Task: estimate the r2SCAN result for Be [P63/mmc].
Answer: resistivity from phonons at 300 K (along c) 3.872 μΩ cm, electron-phonon coupling constant λ 0.171 and electrons' mean free path at 300 K 66.71 nm
Experimentally, it has a resistivity of 3.58 μΩ cm (single crystal, along c, at standard temperature) and an electron–phonon coupling constant of 0.23 (by McMillan's formula).

Q: What does r2SCAN give for Nb2MoCN2 [P-6m2] (remark: doubtful)?
A: The resistivity from phonons at 300 K (along c) is 226.3 μΩ cm.